First-principles data

Crystal; Space group; Functional; Shear modulus [GPa]; Young's modulus E [GPa]; ν; ρ [g/cc]; B [GPa]; Universal anisotropy index A^U
MgSnZn; P6₃mc; r²SCAN; 21.2; 56.4; 0.33; 5.46; 55.7; 0.79
Ga₃Ti₇; C2/m; r²SCAN; 50.9; 132; 0.30; 5.54; 110; 2.3